Formula & Space group & Case & Functional & Remark & Net spin moment of the cell [μB] & Largest spin moment on one atom [μB] \\
\hline
ordered Ge2.5Si0.5N4 & Pm & neutral Ge vacancy (site 3 of 5), 28-atom cell & GGA-PBEsol & - & 4 & 0.644 \\
LiBr (lithium bromide) & I4/mmm & Te atom occupying a Br lattice site, under +2% of biaxial strain in the (001) plane, 1 in 16 & GGA-PBE & - & 1 & 0.305 \\
ordered Ge1.5Si1.5N4 & C2 & neutral N vacancy (site 1 of 4), 28-atom cell & PBEsol+D3(BJ) & doubtful: the moment doesn't fit the electron count, so bands are partly filled on this k-mesh & 0.845 & 0.129 \\
TaNbV2O10 & Pm & N substituting for O (site 10 of 10), 10% N & r²SCAN & - & 1 & 0.614 \\
wurtzite H4NF & - & C atom occupying a N lattice site, 1 in 6 & WC & - & 1 & 0.489 \\
Ca2NCl & R-3m & Ge atom occupying a N lattice site, 1 in 7 & r²SCAN & - & 1 & 0.321 \\
ordered In1.5Ga0.5O3 & R3 & Cd atom occupying a Ga lattice site, 1 in 4 & GGA-PBE & - & 1 & 0.103 \\
In3GaAl2N6 & Cm & neutral In vacancy (site 1 of 3), 36-atom cell & GGA-PBE & - & 3.001 & 0.436 \\